Within r2SCAN+rVV10, the reaction RuCpEt(CO)2 → Ru(C5H5)Et(CO)* + CO* (RuCpEt(CO)2 = dicarbonyl(cyclopentadienyl)(ethyl)ruthenium) at a full inhibitor layer of (dimethylamino)trimethylsilane (bound by SiMe3(NMe2) → SiC5H14N* + ½ H2; 1.9 per nm²) on clean Ru(0001) (lateral cell area: 1.57 nm²) (remark: not checked against measurements; the inhibitors move aside, over an unknown barrier) is found to have a final-state energy with products adsorbed, relative to reactants at infinite separation of -2.36 eV. The reaction O-H* + Hf(OtBu)4 → O-Hf(OtBu)3* + tBuOH (Hf(OtBu)4 = tetrakis(tert-butoxo)hafnium) at a full inhibitor layer of acetic acid (bound by AcOH + OH* → C2H3O2* + H2O; 3.4 per nm²) on a-SiO2 with a surface OH coverage of 4.1 per nm² (lateral cell area: 1.45 nm²) was studied in r2SCAN+rVV10 (remark: not checked against measurements; one patch of a glass that a learned potential made; the separated products may be too high; the slab has a lower form), where its reaction energy between isolated reactants and isolated products equals -0.69 eV. The etch step *MoF2 + *F → MoF3(g) (the Mo is an adatom, and takes F from the terrace) on Mo(110) with 0.9×10¹⁴ F/cm² on its terrace (lateral cell area of 1.12 nm²) was studied in rev-vdW-DF2//r2SCAN+rVV10 (remark: not checked against measurements; a structure isn't fully relaxed; its electronic state is in doubt), where its reaction energy excluding product desorption equals 0.77 eV. Within r2SCAN+rVV10, the etch step (*Ge)SiCl3 + Cl(g) → *Ge• + SiCl4(g) (Cl• breaking the last Si-Ge back bond, from the Si side; once the site has reacted with 2 Cl2; Ge in place of three of the site's Si neighbours) on Si(100)-(2×1) passivated with one Cl per dimer atom (two per dimer) (lateral cell area of 1.18 nm²) (remark: not checked against measurements; includes the strain of a crowded layer; other bonds change too; without the halogen atom's spin-orbit coupling) is found to have a ΔE (separated reactants → separated products) of -4.40 eV and a reaction energy with products still adsorbed, relative to the separated reactants of -4.72 eV. the reaction Pt(MeCp)(CH3)3* + H* → Pt(CH3)3* + MeCpH* on Si-terminated PtSi(011) (axes b < a < c) (MeCpH: 1-methylcyclopentadiene) was studied in rev-vdW-DF2 (remark: this method puts whole depositions too far uphill), where its ΔE of reaction with adsorbates at infinite separation equals -2.07 eV.